[rev-vdW-DF2] NbO₂ in #88 (remark: not checked against measurements): harmonic formation enthalpy at 298 K relative to solid Nb and gaseous O₂ at 1 bar = -2.697 eV atom⁻¹
[hybrid DFT (HSE06)] BaAg2As2 in I4/mmm, r2SCAN structure: ρ₀λ product along a (constant mean free path approximation) = 73.1 ×10⁻¹⁶ Ω m², c-axis ρ₀λ figure of merit in the constant-mean-free-path approximation = 44.0 ×10⁻¹⁶ Ω m², ρ0λ from the directionally averaged conductivity in the constant-mean-free-path approximation = 59.9 ×10⁻¹⁶ Ω m²
[scalar-relativistic CCSD(T)] an isolated pair of neutral Sb and Re atoms, lowest electronic state found, relative to the separate atoms (remark: not checked against measurements; lacks spin-orbit coupling, which matters here; less sure, as one determinant describes the pair poorly): interaction potential at an internuclear distance of 2.4 Å = -1.507 eV
[DFT (r2SCAN)] underdense amorphous InGaZnO₄ of density 5.24 g/cm³, O atom (bonded to 1 Ga and 2 Zn; 3.46 Å from the defect) at interstitial H (charge +1; as a hydroxyl; nearest metals Ga at 2.4 Å, Zn at 2.5 Å, Ga at 2.7 Å, Ga at 3.4 Å and Zn at 3.5 Å) (remark: not checked against measurements; a learned potential made the glass; without the cell's charged background, about 0.2 eV higher per unit of positive charge; with the core hole its sign may differ): initial-state chemical shift of the O 1s binding energy from its mean in the defect-free film = -0.01 eV, initial-state contribution to the O 1s binding energy shift, referenced to the same atom with no defect present = 0.00 eV
[ωB97M-V/SMD//B3LYP-D4] the aqueous cleavage of the Nb-N bond of NbO(OH)2-NHNbO(OH)2 (a cluster model of the oxidised surface of a nitride of Nb) by HF, 3 further explicit waters, etchant at 1 mol/L, a path on which the metal first binds the new group (remark: this method missed its lab check; the metal has fewer neighbors than in many solids, so may react far more easily than its film; the metal may hold too few waters; ωB97M-V's barriers on metals are below measured ones; forms with a further bridge, which can be much lower, were left out): activation free energy at 25 °C (largest rise from the reactants or any earlier minimum) = 42.4 kJ mol⁻¹, decadic logarithm of the Eyring–Polanyi rate per bond in s⁻¹ at 25 °C with etchant at 1 mol dm⁻³ = 5.4
[DFT (r2SCAN)] Ta-doped (11-23)[1-100] symmetric tilt GB in hcp Ru, solute swapped for a Ru atom 0.6 Å from the plane of the boundary, one per 0.83 nm² of boundary area (remark: this method missed its lab check): segregation energy ΔE_seg from a bulk Ru substitutional site (negative if bound) = -0.55 eV
[unimolecular rate theory on ωB97M(2)//PBE0-D3(BJ)] gaseous AlH3, 10 Pa in 100 Pa of N2 (remark: the same calculation in ωB97M-V missed its lab check on main-group rates): log10 of the summed rate of all one-step unimolecular decomposition pathways in s⁻¹ at 100 °C = -28.4, log10 of the summed rate of all one-step unimolecular decomposition pathways in s⁻¹ at 200 °C = -20.1, log10 of the summed rate of all one-step unimolecular decomposition pathways in s⁻¹ at 300 °C = -14.7, log10 of the summed rate of all one-step unimolecular decomposition pathways in s⁻¹ at 400 °C = -10.9
[DFT (r2SCAN)] amorphous gallium zinc oxide with an atomic Ga:Zn ratio of 5:1, Ga atom (bonded to 4 O; 3.31 Å from the defect) at interstitial H (charge -1; as H on metal; nearest metals Ga at 1.6 Å, Ga at 2.5 Å, Ga at 2.8 Å, Ga at 3.0 Å and Ga at 3.3 Å) (remark: such values missed their lab check; a learned potential made the glass; usually not the lowest form at this charge; the sign means little, as η is near 1): NQCC C_Q for Ga-71 = -7.1 MHz, ηQ = 0.90
[DFT (r2SCAN)] Ag in Fm-3m, free-standing 4.03 nm thick (111) film, 17 atomic layers (remark: this method missed its lab check on elements' work functions): Φ = 4.36 eV
[ωB97X-D3(BJ)] gaseous TaCl3(OEt)⁺, singlet, cation of: trichloro(ethoxo)tantalum: distance from central Ta to ligand Cl = 2.225 Å, R_Ta–O = 1.779 Å, Cl–Ta–Cl angle = 110 degrees, narrowest Cl–Ta–O angle = 108 degrees, largest chlorine–tantalum–oxygen bond angle = 109 degrees
[ωB97M-V/SMD//B3LYP-D4] second intermediate in the aqueous cleavage of the Zr-O bond of Zr(OH)3-OSi(OH)3 (a cluster model of a silicate of Zr) by HCl, 3 further explicit waters, etchant at 1 mol/L, its parts already together, a path on which the metal first binds the new group; at this point: with the bond whole and a new group other than water on the metal: WBI(Zr–O_leaving) = 0.27, IAO atomic charge at the Zr centre = 1.64 e, IAO charge on the leaving O = -0.86 e, bond order (Wiberg) of the new Zr–Cl linkage = 0.60
[PBEsol ΔSCF on r²SCAN geometries] 2H-MoS₂ in #194, nearest-neighbor N_S–P_S pair, 2H polytype, at the measured lattice, charge 0, atom: Mo with 1 N at 2.00 Å, 4 S at 2.37 to 2.39 Å and 1 P at 2.42 Å, 2.0 Å from the defect (remark: such values missed their lab check, which had only other elements): ΔEB(Mo 3d) relative to the perfect crystal = -0.14 eV
[r²SCAN+rVV10] NiCp2 adsorbed on bare α-Al2O3(0001), molecular adsorption, coverage 0.73 nm⁻² (remark: partly dissociated, with a bond stretched by over 18%): net atoms-in-molecules (Bader) charge on the adsorbate = -0.16 e, adsorption-induced vacuum level shift = 0.28 eV, absolute net spin population of the adsorbate from Hirshfeld analysis = 1.77 Bohr magnetons
[RPBE//rev-vdW-DF2] COOH(ads) on hex. MoSi₂(10-11) (Si-term.) (remark: the same calculation in rev-vdW-DF2 missed its lab check; the surface itself rearranges): E_f [H₂O(g)/CH₄(g)/H₂(g) reference] = 2.11 eV
[harmonic transition-state theory on optB88-vdW//rev-vdW-DF2] surface decomposition of CH₃CHCH₂* to CH₃CHCH* + H* on the Si termination of TaSi₂(10-12) (remark: the same calculation in rev-vdW-DF2 missed its lab check on barriers): log10 k_fwd (s⁻¹) at 200 °C = 6.3, log10 k_fwd (s⁻¹) at 300 °C = 7.5, log10 k_fwd (s⁻¹) at 400 °C = 8.4, log10 of the site-normalized backward rate constant in s⁻¹ at unit coverages, 300 °C = 4.9, base-10 logarithm of the reactive sticking coefficient at 300 °C = -2.2
[r²SCAN ΔSCF on r²SCAN+rVV10 geometries] Mo(110), with half a layer of O in threefold hollows (2×1), N atom (in C9H17N2Zr; bonded to 2 C and Zr, and to Mo of the surface) of reacted ZrCp(NMe2)3 (split into C9H17N2Zr (on Mo and O) and C2H6N (on Mo)), coverage 0.89 per nm² (remark: not checked against measurements; other products may be lower): ΔEB(N 1s) relative to N bound to 2 C and Zr in CpZr(NMe2)3 vapor, vacuum-referenced by adding the adsorbate-free surface's work function = 0.73 eV, initial-state part of the N 1s shift (relative to N bonded to 2 C and Zr in gaseous ZrCp(NMe2)3, after adding the adsorbate-free surface's work function) = 2.81 eV, final-state (screening) part of the N 1s shift (relative to N bonded to 2 C and Zr in gaseous ZrCp(NMe2)3, after adding the adsorbate-free surface's work function) = -2.08 eV